Computed values

Task: estimate the PBEsol result for hexagonal LaRh$_3$Ga$_2$ (#191).
Answer: crystal density 9.48 g/cm³ and DOS at E$_F$ 0.57 per eV per atom